DFT results

formula & symmetry & system & functional & result \\
\hline
monoclinic Al2Se5 & C2/m & - & r2SCAN+D3(BJ) & heat of formation -0.67 eV atom⁻¹ \\
monoclinic AuPd5(010) slab & C2/m & 16.6 Å thick layer & DFT-PBEsol & work function Φ 4.90 eV \\
rhombohedral BiSn2Au(11-20) slab & R3m & 8.5 Å thick layer & MVS & work function Φ 4.21 eV \\
rhombohedral Ni3Mg2Si & R-3m & neutral Mg_{Ni} center, 24-atom simulation cell & OFR2 & electronic DOS in a window of about ±0.4 eV centered on the Fermi energy 0.427 states/eV per atom \\